Q: What does DFT (LDA) give for a neutral Fe antisite on the Mn site (Fe_Mn) in FeMn in Pm3̄m (32-site supercell)?
A: The density of states within about 0.4 eV of the Fermi level is 1.404 states/eV per atom, the spin polarisation near the Fermi level is 43.93 %, the net spin moment of the cell is 46.99 μB and the largest spin moment on one atom is 1.988 μB.

Task: estimate the DFT (LDA) result for a sheet of BiSbSeTe₂ in C2/m (number of layers: 2).
Answer: cleavage energy 0.34 J/m²

Task: estimate the PBE+D3(BJ) result for a sheet of HfPtS4 in P2/m (1 layer).
Answer: mean distance to the nearest neighbour 2.447 Å, height between the outermost atoms 2.977 Å, lattice constant a 3.584 Å and lattice constant b 5.898 Å

Q: What does PBE+D3(BJ) give for orthorhombic CuSrO₂?
A: The density of states within about 0.4 eV of the Fermi level is 0.187 states/eV per atom.